Simulation summary

## Al2GaAsSb2 (space group P3m1, trigonal), Sn_Al defect (site 1 of 4), substituted fraction x = 1/16
r2SCAN+rVV10 results
remark: doubtful: the moment doesn't fit the electron count, so bands are partly filled on this k-mesh
net spin moment of the cell: 0.556 μB
largest spin moment on one atom: 0.086 μB

## CuAsF5 (space group C2/c, monoclinic), Cl_F defect (next to 1 As), substituted fraction x = 1/20
r2SCAN+D3(BJ) results
remark: not the ground state
net spin moment of the cell: 4 μB
largest spin moment on one atom: 0.788 μB

## 15R-ZnS (space group R3m), Sb substituting for Zn (site 2 of 5), 5% Sb
mBJ results
net spin moment of the cell: 1 μB
largest spin moment on one atom: 0.305 μB

## BaBr2F8 (space group I-4, tetragonal), S_F defect (site 2 of 4), substituted fraction x = 1/32
DFT-LDA results
net spin moment of the cell: 1 μB
largest spin moment on one atom: 0.609 μB

## ZnAg2SiO4 (space group Pc, monoclinic), Ru_Ag defect (site 2 of 2), 12.5% Ru substitution
GGA-PBEsol results
net spin moment of the cell: 3 μB
largest spin moment on one atom: 1.819 μB

## TiHfO4 (space group Pnc2, orthorhombic), neutral V_Ti defect, 24-atom simulation cell
r²SCAN results
net spin moment of the cell: 4 μB
largest spin moment on one atom: 0.730 μB

## Ga8PAs4Sb3 (space group R3m), neutral Sb vacancy (site 2 of 3), 48-atom cell
r²SCAN results
remark: doubtful
net spin moment of the cell: 0.375 μB
largest spin moment on one atom: 0.047 μB

## SiO2 (space group P1), Au substituting for Si (site 2 of 4), 1 in 8
DFT-LDA results
net spin moment of the cell: 1 μB
largest spin moment on one atom: 0.347 μB